Calculated properties

IrTi₃O (space group Cmcm, #63)
functional: r²SCAN
bulk modulus: 207 GPa

MgCd5P2Cl6 (space group P-3m1)
functional: r2SCAN+rVV10
bulk modulus: 41 GPa

NbNd₂KO₆ (space group C2/m, #12)
functional: r²SCAN
bulk modulus: 109 GPa

CoHoGe (space group Pnma, #62)
functional: r²SCAN
bulk modulus: 86 GPa

OsSb (space group P6₃/mmc, #194)
functional: r²SCAN
bulk modulus: 182 GPa

Rh₅Zr₃ (space group Cmcm, #63)
functional: r²SCAN
bulk modulus: 196 GPa

Al₆WGe (space group Pm-3, #200)
functional: r²SCAN
bulk modulus: 125 GPa

BaCa2Si3O9 (space group P-1)
functional: r²SCAN
bulk modulus: 86 GPa

AlGa₃Ti₂ (space group Cmmm, #65)
functional: r²SCAN
bulk modulus: 117 GPa

Gd3CdAlS7 (space group P63)
functional: r²SCAN
bulk modulus: 59 GPa

MoGaO₄ (space group I4₁md, #109)
functional: r2SCAN+U
bulk modulus: 221 GPa

MnZrI6 (space group P-31c)
functional: r2SCAN+rVV10
bulk modulus: 15 GPa